{"formula": "cobalt volume diffusion in crystalline fcc iridium", "xc": "PBEsol", "remark": "the same calculation in r2SCAN missed its lab check", "activation energy of diffusion, Ea, with any defect formation energy included [eV]": 4.36}
{"formula": "H₂* + Cl* → HCl* + H* step on the Si-terminated (110) facet of Mo₅Si₃", "xc": "optB88-vdW//rev-vdW-DF2", "remark": "the same calculation in rev-vdW-DF2 missed its lab check", "energy barrier measured from the isolated adsorbed reactants [eV]": 1.45}
{"formula": "pristine Rh(111)", "case": "Cl atom (in Cl4W; bonded to W, and to Rh of the surface; one of 3 alike) of the adsorbed product of the step WCl5 → WCl4* + Cl*, 1.01 nm⁻² coverage", "xc": "r2SCAN+rVV10", "remark": "the product may have lower forms", "length of the Cl–W bond [Å]": 2.39, "adsorbate–substrate bond distance d(Cl–Rh) [Å]": 2.41, "perpendicular height above the outermost heavy atom of the adsorbate-free substrate [Å]": 2.5}
{"formula": "ruthenium at the coincidence-lattice interface of iridium (111) with the nitrogen-terminated (0001) face of WC-type TaN", "case": "1 solute per 1.02 nm², 16:13 surface unit cell match, twist angle 13.9°, TaN strain 2.7% and 2.7%", "xc": "r2SCAN", "remark": "not checked against measurements; an idealized interface, with no sites tried inside the TaN", "E_seg,min (from a bulk Ir substitutional site, negative if bound) [eV]": -0.10}
{"formula": "Cu substituting for Al at the Σ11 (113)[1-10] symmetric tilt grain boundary in L12 Al3Sc", "case": "0.9 solute atoms per nm²", "xc": "r2SCAN + Landauer transport", "remark": "this method missed its lab check on pure metals' clean boundaries; the solute hardly binds there; the solute's site lies off the boundary plane; may not be converged", "solute contribution to the specific grain boundary resistance [fΩ m²]": 0.050, "RA product [fΩ m²]": 1.79, "R̄ [%]": 50.6, "conductance per area from the Landauer formula [×10¹⁵ S/m²]": 0.2830}
{"formula": "h-BN", "case": "substitutional Si on the B site complexed with substitutional Al on the B site, at the measured lattice, charge -1, atom: Si with 3 N at 1.72 to 1.76 Å and 1 B at 2.13 Å, part of the defect", "xc": "r2SCAN", "ground-state Bader charge of Si [e]": 2.25}
{"formula": "a 5-atom Co cluster on bare AlN(10-10)", "case": "unreacted with the surface", "xc": "PBEsol", "remark": "the same calculation in r2SCAN+rVV10 missed its lab check", "E(heaped or upright) − E(flat-lying) [eV]": 0.56}
{"formula": "amorphous SiO2 with 2.1 OSiMe3 and 2.1 OH per nm²", "case": "recoil ejection of OH from the surface, kick along the outward normal to the group OH as a whole, which has 1 O-Si bond to the surface and whose O lies 4.09 Å below the highest atom, 1.45 nm² cell at 0 K", "xc": "r2SCAN", "remark": "not checked against measurements; a learned potential made the glass", "unrelaxed binding energy of OH (cost of removal as a neutral unit, all atoms fixed) [eV]": 6.06}
{"formula": "non-crystalline In-Ga oxide of metal composition In:Ga = 2:1", "case": "O atom (bonded to 4 In; 3.27 Å from the defect) at interstitial H (charge -1; as a hydroxyl; nearest metals Ga at 2.6 Å, In at 2.7 Å, In at 2.7 Å, In at 2.8 Å and Ga at 3.0 Å)", "xc": "r2SCAN", "remark": "such values missed their lab check; a learned potential made the glass; it may ionize in a larger cell; metals trap two of the electrons, and in HSE06 such forms are almost never as stable as charge +1", "¹⁷O quadrupole coupling constant (C_Q) [MHz]": 2.41, "electric field gradient asymmetry parameter": 0.87}
{"formula": "H/Au(100) with 17.8 H atoms nm⁻² adsorbed on the originally clean surface", "case": "removal of one surface atom as AuH(g), 1.34 nm² supercell", "xc": "rev-vdW-DF2//r2SCAN+rVV10", "remark": "not checked against measurements; a rebuilt layer, which a real surface needn't reach; an upper bound", "lowest-energy removal cost among the sites examined, any ligands taken off the surface [eV]": 2.35}
{"formula": "amorphous In-Ga-Zn oxide (In:Ga:Zn = 4:2:3)", "case": "Ga atom (with a share of the trapped electrons; neighbours O at 1.84, 1.90 and 2.02 Å; nearest metal Zn at 2.50 Å; 1.49 Å from the defect) at an O vacancy (charge 0; the missing O was bonded to 1 In, 1 Ga and 2 Zn; nearest metals Ga at 1.5 Å, Zn at 1.7 Å, Zn at 2.1 Å, In at 2.4 Å and Zn at 3.4 Å)", "xc": "LAK on r2SCAN geometries", "remark": "such values missed their lab check; a learned potential made the glass; the sign means little, as η is near 1", "⁷¹Ga quadrupole coupling constant (C_Q) [MHz]": 25.2, "electric field gradient asymmetry parameter": 0.90}
{"formula": "the gas-phase dissociative ionization e⁻ + WF4(NH2) → WF3(NH2)⁺ + F + 2 e⁻", "xc": "CCSD(T)//ωB97X-D3(BJ)", "remark": "not checked against measurements", "thermochemical threshold Eth(0 K) [eV]": 13.08}